First-principles data

With DD-PBE0 on HSE06 geometries, we obtain for the Ga_In–N_O complex in bixbyite In₂O₃ (space group Ia3̄) (charge +3, spin 1, on the In site with 6 O at a mean 2.19 Å, about C1 symmetry, nucleus: In with 6 O at 2.09 to 2.44 Å, 3.3 Å from the atom with the most spin) (remark: the ground state is unsure; the isotropic part lacks core polarization) an isotropic part of the ¹¹⁵In hyperfine interaction of 12.8 MHz and an axial component of the ¹¹⁵In hyperfine tensor, (A∥ − a_iso)/2 of 3.16 MHz.